First-principles data

Compound; Symmetry; Method; Modulus of elasticity in shear [GPa]; Young's modulus [GPa]
Sr3P3N7; P2/c; r2SCAN; 55; 140
K3BiO3; I-43m; r2SCAN; 16; 40
ZrNiSi2; Cmcm; r2SCAN; 79; 206
spinel CdAl2O4; -; r2SCAN+rVV10; 71; 190